## LaSeO3F (P21/m)
DFT-PBEsol results
remark: without LO-TO splitting
top zone-centre optical mode: 820 1/cm

## ScZrTi₂Sb₂ (I4mm, #107)
r²SCAN+SOC results
V/N: 20.7 A^3/atom

## TiAuAl (F4̄3m, #216)
DFT-r2SCAN results
remark: without LO-TO splitting
top zone-centre optical mode: 277 1/cm

## CdI2-type silicon(IV) sulfide (P3̄m1, #164), +1% axial strain in the [112̄0] direction
r²SCAN+D3(BJ) results
E(ε) − E(0): 1.130 meV/atom
uniaxial stress (+ tensile, − compressive): 1.976 GPa

## ordered YSi₁.₅Ge₀.₅ (C222₁, #20)
rev-vdW-DF2 results
remark: doubtful: it includes the strain energy of another functional's geometry
enthalpy of mixing ΔH_mix from the I41/amd end members YSi₂ and YGe₂: 18.84 meV/atom

## ordered SrS₀.₇₅Se₀.₂₅ (P4/mmm, #123), pressurized to 0.5 GPa
PBE0-1/3 results
calculated minimum vertical band gap: 4.518 eV

## Pb₂ZrNbO₆ (R3m, #160)
SevenNet-l3i5 (machine-learned potential) results
incompressibility: 123 GPa

## ordered In₀.₅Al₀.₅N (R3̄m, #166), biaxial ε∥ = +1.2%, (0001) plane
PET-OMAD-S+D3(BJ) (machine-learned potential) results
direction-averaged lattice contribution to the thermal conductivity at 300 K: 11.01 W/m-K
κL perpendicular to c at 300 K: 10.63 W/m-K
lattice thermal conductivity κL along c at 300 K: 11.75 W/m-K
isotopically pure lattice thermal conductivity κ_pure at 300 K, averaged over x, y and z: 11.02 W/m-K

## K₃TaS₂Se₂ (Fmm2, #42)
DFT-PBEsol results
ΔEf: -1.17 eV per atom

## TaAsO₅ (P4/nmm, #129)
SevenNet-0 (machine-learned potential) results
ΔEf: -2.04 eV per atom

## ordered In₀.₂Ga₀.₂Al₀.₆N (R3m, #160)
optB88-vdW results
remark: doubtful: it includes the strain energy of another functional's geometry
ΔEf: -1.19 eV per atom

## K4SeSO6 (P3m1), -3% biaxial strain in the (0001) plane, other dimensions held
DFT-PBEsol results
softest optical mode frequency at q = 0 (negative if unstable): -77.87 1/cm
average high-frequency dielectric constant: 2.673
isotropically averaged refractive index n(λ → ∞): 1.635
signed birefringence (nε − nω): -0.045

## La₃YTe₄F₄ (P2/m, #10)
DFT-HSE06 results
remark: doubtful: the cell and its end members may not have kept one structure
enthalpy of mixing ΔH_mix from the R3̄m end members LaTeF and YTeF: 46.78 meV/atom

## L12 Pt3Sn (Pm-3m), +2% biaxial strain in the (001) plane
rev-vdW-DF2 results
softest optical mode frequency at q = 0 (negative if unstable): 67.39 1/cm

## Fe₂Mn₃Ni (C2/m, #12)
SOGGA11 results
remark: not the ground state; doubtful
V/N: 11.6 A^3/atom

## BaSr₂TiSn₂O₉ (P3m1, #156)
SevenNet-l3i5 (machine-learned potential) results
θD^el: 528.2 K

## SrZnC₂O₆ (R3̄, #148), biaxial ε∥ = -0.75%, (101̄0) plane
BEEF-vdW results
V/N: 12.1 A^3/atom

## CsNaS (P-6m2)
MS-B86bl results
directionally averaged hole effective mass (harmonic mean): 1.068 m_e

## CdAu₂F₈ (C2/m, #12)
DFT-HSE06 results
calculated minimum vertical band gap: 3.845 eV

## Mo3Rh5 (Amm2)
r²SCAN+SOC results
V/N: 14.2 A^3/atom

## Zr2Mo2CN (P2/m)
DFT-PBEsol results
longitudinal acoustic velocity (polycrystalline average): 6.684 km/s
transverse acoustic velocity vT in polycrystalline form: 3.668 km/s
θD^el: 505.8 K

## Ga₅As₃Se₃ (Pmm2, #25)
PET-OMAD-S (machine-learned potential) results
softest optical mode frequency at q = 0 (negative if unstable): 43.42 1/cm
direction-averaged lattice contribution to the thermal conductivity at 300 K: 5.474 W/m-K
isotopically pure lattice thermal conductivity κ_pure at 300 K, averaged over x, y and z: 5.595 W/m-K

## ordered Ni₅Si₀.₅Ge₀.₅ (P1̄, #2)
DFT-r2SCAN results
remark: doubtful
highest Γ-point phonon frequency of the simulation cell: 315.1 1/cm

## InSb₃STeSe₄ (Cm, #8)
r²SCAN+D3(BJ)-ATM results
enthalpy of mixing ΔH_mix from the Cm end members InSb₃STe₅ and InSb₃SSe₅: -2.423 meV/atom

## ordered In₀.₂Ga₀.₄Al₀.₄Sb (I4̄m2, #119)
vdW-DF-C09 results
remark: doubtful: the gap is so narrow that the bands may be inverted
me*: 0.02 m_e

## ordered In₀.₅Ga₀.₅Te (P3m1, #156), biaxial ε∥ = -2.4%, (0001) plane
r²SCAN+rVV10 results
calculated minimum vertical band gap: 1.153 eV

## 1T-GeS2 (P-3m1)
rev-vdW-DF2 results
relative energy vs. the I4̄2d polymorph: 91.47 meV/atom

## GeSn₆C (P3m1, #156), biaxial ε∥ = +1.2%, (0001) plane
DFT-r2SCAN results
average DOS within approximately ±0.2 eV of the Fermi level: 0.294 states/eV per atom
E(ε) − E(0): 2.447 meV/atom
average of the two in-plane principal stresses (tension taken as positive): 1.150 GPa

## SrCoS2O8 (C2/m)
DFT-PBEsol results
incompressibility: 58 GPa

## CdZn3Se2Te2 (R3m), +2.25% uniaxial strain along [11-20]
WC results
V/N: 27.3 A^3/atom

## ordered Cd₀.₆Mg₀.₄S₀.₈Se₀.₂ (R3m, #160)
DFT-r2SCAN results
softest optical mode frequency at q = 0 (negative if unstable): 27.43 1/cm

## pyrochlore-type scandium pyrosilicate, biaxial ε∥ = -3%, (111) plane
DFT-r2SCAN results
remark: without LO-TO splitting
top zone-centre optical mode: 974 1/cm